{"compound": "Pb₃CdSn₂S₆", "space_group": "Cmmm, orthorhombic", "system": "biaxially strained by +1.5% in the (100) plane", "method": "r2SCAN", "lattice constant a [Å]": 5.851, "lattice constant b [Å]": 17.67, "lattice constant c [Å]": 5.962, "density [g/cm³]": 6.269, "mean distance to the nearest neighbour [Å]": 2.819, "shortest distance from Pb to its first shell of neighbours [Å]": 2.871}
{"compound": "Pd₂GeSi", "space_group": "Pmn2₁, orthorhombic", "system": "uniaxial strain ε = +1.5% along [001]", "method": "PBEsol", "lattice constant a [Å]": 3.415, "lattice constant b [Å]": 5.715, "lattice constant c [Å]": 6.248, "density [g/cm³]": 8.538, "mean distance to the nearest neighbour [Å]": 2.468, "shortest distance from Si to its first shell of neighbours [Å]": 2.431}
{"compound": "Nb5O12", "space_group": "C2", "method": "PBE", "lattice constant a [Å]": 11.50, "lattice constant b [Å]": 7.962, "lattice constant c [Å]": 6.619, "density [g/cm³]": 3.784, "mean distance to the nearest neighbour [Å]": 1.864, "β of the conventional cell [°]": 108.1}
{"compound": "SnSi₇C₈", "space_group": "R3m, rhombohedral", "system": "uniaxial strain ε = -1.5% along [0001]", "method": "PBE", "lattice constant a [Å]": 3.164, "lattice constant c [Å]": 61.23, "density [g/cm³]": 3.861, "mean distance to the nearest neighbour [Å]": 1.884, "shortest distance from Si to its first shell of neighbours [Å]": 1.831, "longest distance from Si to its first shell of neighbours [Å]": 1.925}
{"compound": "Pb₃SnO₄", "space_group": "Pm, monoclinic", "system": "biaxially strained by -2% in the (001) plane", "method": "rev-vdW-DF2", "lattice constant a [Å]": 5.462, "lattice constant b [Å]": 4.582, "lattice constant c [Å]": 5.973, "density [g/cm³]": 8.965, "mean distance to the nearest neighbour [Å]": 2.220, "shortest distance from O to its first shell of neighbours [Å]": 2.109}
{"compound": "HfTi₃N₄", "space_group": "P4/mmm, tetragonal", "system": "biaxially strained by +1% in the (001) plane", "method": "PBE", "lattice constant a [Å]": 3.106, "lattice constant c [Å]": 8.623, "density [g/cm³]": 7.548, "mean distance to the nearest neighbour [Å]": 2.106, "shortest distance from Hf to its first shell of neighbours [Å]": 2.196, "longest distance from Hf to its first shell of neighbours [Å]": 2.200}
{"compound": "TaVS₅", "space_group": "Pm, monoclinic", "system": "under 6 GPa pressure", "method": "PBEsol", "lattice constant a [Å]": 4.522, "lattice constant b [Å]": 3.702, "lattice constant c [Å]": 7.319, "density [g/cm³]": 5.322, "mean distance to the nearest neighbour [Å]": 2.286, "shortest distance from S to its first shell of neighbours [Å]": 2.233}
{"compound": "Au3Ag4In5", "space_group": "P3m1", "system": "-1% biaxial strain in the (0001) plane", "method": "PBE+D3(BJ)", "lattice constant a [Å]": 3.055, "lattice constant c [Å]": 29.74, "density [g/cm³]": 11.03, "mean distance to the nearest neighbour [Å]": 2.927, "shortest distance from Ag to its first shell of neighbours [Å]": 2.835, "longest distance from Ag to its first shell of neighbours [Å]": 3.055}